Crystal & Symmetry & Case & Theory & Remark & Result \\
\hline
ScHfP$_2$ & I4$_1$/amd & molybdenum-for-hafnium substitution (Mo$_{Hf}$), 1/8 substitution & r2SCAN+SOC & - & density of electronic states g(E) within roughly 0.4 eV on either side of the Fermi level 0.313 states/eV per atom \\
IrPd$_3$Al$_4$ & R3 & gallium-for-aluminum substitution (Ga$_{Al}$) (next to 6 Al, 2 Ir and 5 Pd), 1/16 substitution & OFR2 & - & density of electronic states g(E) within roughly 0.4 eV on either side of the Fermi level 0.385 states/eV per atom \\
Ta$_3$B$_2$ & P4/mbm & cadmium-for-tantalum substitution (Cd$_{Ta}$) (6-fold site), 1/24 substitution & r2SCAN+D3(BJ) & - & density of electronic states g(E) within roughly 0.4 eV on either side of the Fermi level 0.296 states/eV per atom \\
ScMnFeB$_2$ & I-4m2 & chlorine-for-boron substitution (Cl$_{B}$), x_Cl = 25% & PBEsol & - & density of electronic states g(E) within roughly 0.4 eV on either side of the Fermi level 0.591 states/eV per atom; spin polarization P close to the Fermi level -2.69 %; M$_{tot}$ per cell 5.436 μB; maximum spin magnetic moment on a single atom 1.691 μB \\
Ti5NbAl2C4 & P3m1 & - & r2SCAN+D3(BJ) & - & density of electronic states g(E) within roughly 0.4 eV on either side of the Fermi level 0.315 states/eV per atom \\
delta-Al$_3$Ni$_2$ & P-3m1 & - & r2SCAN+SOC & - & density of electronic states g(E) within roughly 0.4 eV on either side of the Fermi level 0.269 states/eV per atom \\
HfCo$_6$Si$_6$ & P6/mmm & - & PBEsol+SOC & - & density of electronic states g(E) within roughly 0.4 eV on either side of the Fermi level 0.621 states/eV per atom \\
FeRhNi$_6$ & P-6m2 & - & HSE06 & doubtful: the cells may be in different spin or electronic states, so their differences needn't come from the stated change & density of electronic states g(E) within roughly 0.4 eV on either side of the Fermi level 0.330 states/eV per atom; spin polarization P close to the Fermi level -40.32 % \\